{"compound": "Pd15P2", "space_group": "R-3, No. 148", "method": "DFT (r2SCAN)", "plasma frequency [eV]": 3.0, "Fermi-surface rms of the electron group velocity [×10⁶ m/s]": 0.40, "total density of states at E_F (spin up + spin down) [per eV per atom]": 0.33, "electron–phonon mass-enhancement parameter λ": 0.15, "electron–phonon transport coupling constant λ_tr": 0.15, "phonon energy at which the cumulative transport electron-phonon coupling reaches half its total [meV]": 11}
{"compound": "D019 Ti3Ga", "space_group": "P63/mmc", "method": "DFT (r2SCAN)", "plasma frequency along the a axis [eV]": 2.0, "c-axis plasma frequency [eV]": 3.3}